Simulation summary

## barium copper fluoride (BaCuF₆) (R-3m)
SevenNet-0 (machine-learned potential) results
energy of formation: -2.2 eV per atom

## tungsten tantalum carbide (W₂Ta₂C₃) (C2/m)
PBEsol results
energy of formation: -0.4 eV per atom

## VMo₂ intermetallic (I4/mmm)
OFR2 results
energy of formation: -0.1 eV per atom

## Ta₂Ni₃PdAu₂ intermetallic (I2₁2₁2₁)
SevenNet-l3i5 (machine-learned potential) results
energy of formation: -0.2 eV per atom